Calculated properties

According to ωB97X-D3(BJ), gaseous Zr(SiH3)(NMe2)3 (name: tris(dimethylamido)(silyl)zirconium) has a zero-point vibrational energy of 7.358 eV.
At the ωB97X-D3(BJ) level, gaseous Zr(OMe)4(OMe2) (name: (dimethyl ether)tetramethoxozirconium) shows a zero-point vibrational energy of 6.767 eV.
According to ωB97X-D3(BJ), gaseous CrO2H(NMe2)⁻ (doublet, anion of: (dimethylamido)hydridodioxochromium) has a zero-point vibrational energy of 2.575 eV.
According to ωB97X-D3(BJ), gaseous VH(OEt)3⁺ (triplet, rearranged, cation of: triethoxohydridovanadium) has a zero-point vibrational energy of 6.105 eV.
According to ωB97X-D3(BJ), gaseous SeCl(OtBu)⁺ (doublet, cation of: (tert-butoxo)chloroselenium) (remark: the ion is at best metastable) has a zero-point vibrational energy of 3.472 eV.
At the ωB97X-D3(BJ) level, gaseous YH(NMe2)2 (name: bis(dimethylamido)hydridoyttrium) shows a zero-point vibrational energy of 4.548 eV.
At the ωB97X-D3(BJ) level, gaseous Pt(CO)3(py)⁻ (doublet, in loosely held pieces, anion of: tricarbonyl(pyridine)platinum) shows a zero-point vibrational energy of 3.073 eV.
At the ωB97X-D3(BJ) level, gaseous BMe2(OPh)⁺ (doublet, cation of: dimethyl(phenoxy)borane) shows a zero-point vibrational energy of 4.706 eV.
According to ωB97X-D3(BJ), gaseous La(NH2)(NEtMe)2 (name: amidobis(ethylmethylamido)lanthanum) has a zero-point vibrational energy of 6.625 eV.
At the ωB97X-D3(BJ) level, gaseous CoCp(NCMe)⁻ (doublet, anion of: (acetonitrile)(cyclopentadienyl)cobalt) shows a zero-point vibrational energy of 3.522 eV.
At the ωB97X-D3(BJ) level, gaseous Fe(iPr-amd)2 (name: bis(N,N'-diisopropylacetamidinato)iron) shows a zero-point vibrational energy of 13.355 eV.
According to ωB97X-D3(BJ), gaseous Sc(vinyl)3⁻ (doublet, rearranged, anion of: trivinylscandium) has a zero-point vibrational energy of 3.263 eV.
At the ωB97X-D3(BJ) level, gaseous SiCpF2⁻ (singlet, anion of: (cyclopentadienyl)difluorosilicon) shows a zero-point vibrational energy of 2.391 eV.
At the ωB97X-D3(BJ) level, gaseous NbCl5(OMe2) (name: pentachloro(dimethyl ether)niobium) shows a zero-point vibrational energy of 2.455 eV.
According to ωB97X-D3(BJ), gaseous Co(CO)2(NO)(thf) (name: dicarbonyl(nitrosyl)(tetrahydrofuran)cobalt) has a zero-point vibrational energy of 3.885 eV.
According to ωB97X-D3(BJ), gaseous Cr(CO)4(PH3) (name: tetracarbonyl(phosphine)chromium) has a zero-point vibrational energy of 1.698 eV.